DFT results

1. V3CrMn4 (P4/mmm): DFT-r2SCAN mean Bader basin volume (V) 11.9 Å³, mean Bader basin volume (Cr) 13.4 Å³, mean Bader basin volume (Mn) 14.9 Å³
2. Sc3Zr2S8 (C2/m): DFT-r2SCAN mean Bader basin volume (Sc) 10.1 Å³, mean Bader basin volume (Zr) 13.1 Å³, mean Bader basin volume (S) 28.2 Å³
3. Cs2HgCl (Cmcm): r2SCAN+rVV10 mean Bader basin volume (Cs) 44.7 Å³, mean Bader basin volume (Hg) 46.2 Å³, mean Bader basin volume (Cl) 41.3 Å³
4. Zr6AgTe2 (P-62m): DFT-r2SCAN mean Bader basin volume (Zr) 18.9 Å³, mean Bader basin volume (Ag) 25.4 Å³, mean Bader basin volume (Te) 30.9 Å³
5. Mg2Rh5Ge (Pbam): DFT-r2SCAN mean Bader basin volume (Mg) 4.8 Å³, mean Bader basin volume (Rh) 18.1 Å³, mean Bader basin volume (Ge) 12.7 Å³
6. Fe2Pd3Pt2 (Cmmm): DFT-r2SCAN mean Bader basin volume (Fe) 10.0 Å³, mean Bader basin volume (Pd) 15.6 Å³, mean Bader basin volume (Pt) 17.6 Å³
7. Cs2Tl3Cl5 (C2/m): r2SCAN+rVV10 mean Bader basin volume (Cs) 38.6 Å³, mean Bader basin volume (Tl) 33.6 Å³, mean Bader basin volume (Cl) 34.8 Å³
8. La5Cu2Ge (I4/mcm): DFT-r2SCAN mean Bader basin volume (La) 27.2 Å³, mean Bader basin volume (Cu) 25.3 Å³, mean Bader basin volume (Ge) 34.8 Å³
9. RbCuHg2I6 (P1): r2SCAN+rVV10 mean Bader basin volume (Rb) 30.9 Å³, mean Bader basin volume (Cu) 16.6 Å³, mean Bader basin volume (Hg) 28.8 Å³, mean Bader basin volume (I) 50.3 Å³
10. PdSe2 (Cmce): r2SCAN+rVV10 mean Bader basin volume (Pd) 15.6 Å³, mean Bader basin volume (Se) 23.9 Å³
11. Ga8As7P (F-43m): DFT-r2SCAN mean Bader basin volume (Ga) 16.4 Å³, mean Bader basin volume (As) 28.6 Å³, mean Bader basin volume (P) 27.1 Å³
12. C10H12MoO2S4 (P-1): r2SCAN+rVV10 mean Bader basin volume (Mo) 13.7 Å³, mean Bader basin volume (H) 6.6 Å³, mean Bader basin volume (C) 10.1 Å³, mean Bader basin volume (O) 20.0 Å³, mean Bader basin volume (S) 27.5 Å³
13. Mn2Co2NiRhGa2 (P-4m2): DFT-r2SCAN mean Bader basin volume (Mn) 10.4 Å³, mean Bader basin volume (Co) 12.2 Å³, mean Bader basin volume (Ni) 12.8 Å³, mean Bader basin volume (Rh) 16.6 Å³, mean Bader basin volume (Ga) 11.8 Å³
14. MgMn3Pt12 (P4/mmm): DFT-r2SCAN mean Bader basin volume (Mg) 4.9 Å³, mean Bader basin volume (Mn) 9.5 Å³, mean Bader basin volume (Pt) 17.2 Å³
15. Ti5WMn6 (Cmmm): DFT-r2SCAN mean Bader basin volume (Ti) 9.9 Å³, mean Bader basin volume (W) 17.5 Å³, mean Bader basin volume (Mn) 15.4 Å³
16. BaLa3In2 (Pm): DFT-r2SCAN mean Bader basin volume (Ba) 30.7 Å³, mean Bader basin volume (La) 29.8 Å³, mean Bader basin volume (In) 44.9 Å³